Simulation summary

LaAuS2 [C2/m], (010) surface, 6.9 Å film / r²SCAN / mean distance to the nearest neighbour 2.427 Å / distance between the film's outermost nuclei 4.574 Å / shortest distance between two atoms 2.274 Å
CdZn5S5Se [Cm], neutral sulfur vacancy defect (site 2 of 5), 36-atom supercell, referenced to the pure elements / HSE06 (remark: doubtful: it includes the strain energy of another functional's geometry) / formation energy 3.7 eV
Sn2Ge5Se5Te2 [Imm2] / LAK (remark: doubtful: it includes the strain energy of another functional's geometry) / formation energy -0.1 eV per atom
VMn3Te8, chromium substituting for manganese in a sheet, 1 out of 9 / r²SCAN (remark: doubtful) / net spin moment of the cell 30.78 μB
In3GaAl8As12 [Cm] / HSE06 (remark: doubtful: it includes the strain energy of another functional's geometry) / energy of mixing from InAl2As3 and GaAl2As3 in the Imm2 structure 2.395 meV/atom
Si3CGe2 [Cm], neutral silicon vacancy defect (site 2 of 3), 36-atom supercell / PBEsol / density of states within about 0.4 eV of the Fermi level 0.143 states/eV per atom
Fe3As [P63/mmc], (0001) surface, 8.4 Å film / r²SCAN / surface energy 1.4 J/m²
In7AlP7As [Pm], neutral P vacancy (site 2 of 7), 32-atom cell, from the pure elements / HSE06 (remark: doubtful: it includes the strain energy of another functional's geometry) / formation energy 2.7 eV
Ca4Mg [P-421c] / PBEsol / formation energy 0.0 eV per atom
TiZn [P4/mmm], (101) surface plane, 13.5 Å slab / r2SCAN+rVV10 / density of states within about 0.2 eV of the Fermi level 1.118 states/eV per atom
Rh5Sn [C2/m] / PET-OMat-S (machine-learned potential) / formation energy -0.1 eV per atom
HfTi4C2N3 [C2/m], (001) surface, 9.7 Å film / HSE06 / density of states within about 0.2 eV of the Fermi level 0.254 states/eV per atom